{"formula": "Ti2S3", "sg": "C2/m", "xc": "DFT-HSE06", "calculated energy gap [eV]": 0.00}
{"formula": "Al₅N₂SbP₂", "sg": "Cm", "xc": "r2SCAN+D4", "remark": "doubtful: it includes the strain energy of another functional's geometry", "E_form [eV atom⁻¹]": -0.73}
{"formula": "ordered HgSe₀.₈Te₀.₂", "sg": "R3m", "xc": "DFT-HSE06", "volume per atom [Å3/atom]": 30.6}
{"formula": "CsIF₆", "sg": "R3̄", "case": "+2% biaxial strain in (101̄0), no Poisson relaxation", "xc": "DFT-PBEsol", "remark": "without LO-TO splitting", "highest Γ-point phonon frequency [cm-1]": 556}